| Formula | System | Method | Remark | Result |
|---|---|---|---|---|
| H-transfer step from adsorbed CH<sub>2</sub>CHCHCH to the Ru(0001) surface, CH<sub>2</sub>CHCHCH* → CHCHCHCH* + H* | - | harmonic transition-state theory on r2SCAN+rVV10//rev-vdW-DF2 | the same calculation in rev-vdW-DF2 missed its lab check on barriers | log10 of the forward rate coefficient in s⁻¹ at 200 °C 11.0; log10 of the forward rate coefficient in s⁻¹ at 300 °C 11.2; log10 of the forward rate coefficient in s⁻¹ at 400 °C 11.4; log10 of the reverse rate coefficient in s⁻¹ per surface site at 300 °C, for unit coverages of the reacting species 5.7 |
| dissociation of adsorbed SiH<sub>3</sub>Cl into SiH<sub>2</sub>Cl* and H* on Si-terminated t-MoSi<sub>2</sub>(112) (tetragonal) | - | harmonic transition-state theory on r2SCAN+rVV10//rev-vdW-DF2 | the same calculation in rev-vdW-DF2 missed its lab check on barriers | log10 of the forward rate coefficient in s⁻¹ at 200 °C 8.3; log10 of the forward rate coefficient in s⁻¹ at 300 °C 8.8; log10 of the forward rate coefficient in s⁻¹ at 400 °C 9.2; log10 of the reverse rate coefficient in s⁻¹ per surface site at 300 °C, for unit coverages of the reacting species -1.3; log10 of the reactive sticking probability at 300 °C -3.4 |
| cyclo[C(CCH<sub>2</sub>)CCHCHCH]* → cyclo[C(CCH)CCHCHCH]* + H* on Ni/Si-terminated NiSi(111) | - | harmonic transition-state theory on r2SCAN+rVV10//rev-vdW-DF2 | the same calculation in rev-vdW-DF2 missed its lab check on barriers | log10 of the forward rate coefficient in s⁻¹ at 200 °C 2.2; log10 of the forward rate coefficient in s⁻¹ at 300 °C 4.2; log10 of the forward rate coefficient in s⁻¹ at 400 °C 5.7; log10 of the reverse rate coefficient in s⁻¹ per surface site at 300 °C, for unit coverages of the reacting species -0.2 |
| loss of one H atom from adsorbed N<sub>2</sub>H<sub>4</sub> to the Rh(111) surface, leaving NH<sub>2</sub>NH* and H*, at a NH precoverage of 7.9 per nm² | simulation cell of 1.01 nm² in the surface plane | harmonic transition-state theory on RPBE//rev-vdW-DF2 | the layer rearranges into a higher form than its reference, and a lower one may exist; the reactant is unbound in this method, so this means little | log10 of the forward rate coefficient in s⁻¹ at 200 °C 0.8; log10 of the forward rate coefficient in s⁻¹ at 300 °C 3.0; log10 of the forward rate coefficient in s⁻¹ at 400 °C 4.5 |
| dissociation of adsorbed CH<sub>2</sub>C(CH<sub>2</sub>)NH<sub>2</sub> into CH<sub>2</sub>C(CH<sub>2</sub>)NH* and H* on Al-terminated θ-CuAl<sub>2</sub>(001) | - | harmonic transition-state theory on rev-vdW-DF2 | this method missed its lab check on barriers | log10 of the forward rate coefficient in s⁻¹ at 200 °C 3.8; log10 of the forward rate coefficient in s⁻¹ at 300 °C 5.3; log10 of the forward rate coefficient in s⁻¹ at 400 °C 6.3 |
| reaction Ta(N(CH3)2)2(NH)* → Ta(N(CH3)2)2N* + H* on N-terminated ε-TaN(10-11) | - | harmonic transition-state theory on rev-vdW-DF2 | this method missed its lab check on barriers | log10 of the forward rate coefficient in s⁻¹ at 200 °C 4.6; log10 of the forward rate coefficient in s⁻¹ at 300 °C 6.0; log10 of the forward rate coefficient in s⁻¹ at 400 °C 7.1; log10 of the reverse rate coefficient in s⁻¹ per surface site at 300 °C, for unit coverages of the reacting species -1.6 |
| decomposition of adsorbed CH<sub>3</sub>C(O)<sub>2</sub>CC(C)O to adsorbed CH<sub>3</sub>C(O)O and adsorbed CC(C)O on the Mo(110) surface | - | harmonic transition-state theory on optB88-vdW//rev-vdW-DF2 | the same calculation in rev-vdW-DF2 missed its lab check on barriers | log10 of the forward rate coefficient in s⁻¹ at 200 °C 7.2; log10 of the forward rate coefficient in s⁻¹ at 300 °C 8.3; log10 of the forward rate coefficient in s⁻¹ at 400 °C 9.0; log10 of the reverse rate coefficient in s⁻¹ per surface site at 300 °C, for unit coverages of the reacting species 7.0 |
| decomposition of surface-bound Cu(cyclo-CH<sub>2</sub>CH<sub>2</sub>CHCHCH<sub>2</sub>CHCHCH) to adsorbed Cu and adsorbed cyclo-CH<sub>2</sub>CH<sub>2</sub>CHCHCH<sub>2</sub>CHCHCH on copper (111) | - | harmonic transition-state theory on optB88-vdW//rev-vdW-DF2 | the same calculation in rev-vdW-DF2 missed its lab check on barriers; DFT didn't follow the whole path | log10 of the forward rate coefficient in s⁻¹ at 200 °C 4.4; log10 of the forward rate coefficient in s⁻¹ at 300 °C 5.7; log10 of the forward rate coefficient in s⁻¹ at 400 °C 6.6; log10 of the reverse rate coefficient in s⁻¹ per surface site at 300 °C, for unit coverages of the reacting species 9.2 |